| Compound | System | Functional | Remark | Shortest bond from adsorbate N to surface Ni [Å] | Largest change in C-N bond length on adsorption [Å] | Largest change in C-H bond length on adsorption [Å] |
|---|---|---|---|---|---|---|
| adsorbed dimethylamine on an adsorbate-free NiO(100) surface | intact molecule, surface coverage 0.73 nm^-2 | r2SCAN+rVV10 | no Hubbard U | 2.08 | 0.016 | -0.010 |